DFT results

monoclinic In5N2AsSb2 (No. 8) / GGA-PBEsol / electronic DOS in a window of about ±0.2 eV centered on the Fermi energy 0.122 states/eV per atom / polycrystalline shear modulus in the Voigt-Reuss-Hill approximation 24.77 GPa / polycrystalline Young's modulus (Hill) 65.98 GPa / Poisson's ratio (Hill) 0.332 / longitudinal sound speed in the polycrystalline material 3.945 km/s / transverse acoustic velocity vT in polycrystalline form 1.979 km/s